First-principles data

Crystal; System; Functional; Remark; Minimum Ag-Cu distance [Å]; net Bader charge of the Ag solute atom [e]; Δδn (normal expansion, relative to clean GB) [Å]
Ag at the Σ7 (111) twist grain boundary in fcc Cu; substitutional at Cu site, 2.58 solute atoms/nm²; r2SCAN; the solute changed the boundary's structure; 2.43; -0.12; 0.08